Computed values

Calculations on a Ga atom (bonded to 5 O; 3.64 Å from the defect) at an O vacancy (charge 0; the missing O was bonded to 1 In and 2 Zn; nearest metals Zn at 1.4 Å, In at 1.7 Å, Zn at 1.8 Å, In at 3.2 Å and Zn at 3.5 Å) in amorphous phase of InGaZnO₄ (270 K/ps quench) with LAK on r2SCAN geometries (remark: such values missed their lab check; a learned potential made the glass; the structure isn't a minimum in HSE06) yield a ⁷¹Ga quadrupole coupling C_Q (eQV_zz/h) of 26.9 MHz.